At the DD-PBE0 on HSE06 geometries level, a N monovacancy paired with an In-on-Ga substitution in wurtzite GaN [P6_3mc] (charge +2, spin 1/2, about Cs symmetry, nucleus: Ga with 3 N at 1.88 to 1.89 Å, 3.32 Å from the atom with the most spin, mean of 2 alike) (remark: rough, as it's sensitive to the k-mesh; the isotropic part lacks core polarization) shows an isotropic hyperfine parameter a(⁶⁹Ga) of -11.9 MHz and an axial hyperfine coupling constant b of ⁶⁹Ga (with A∥ = a + 2b) of 19.5 MHz.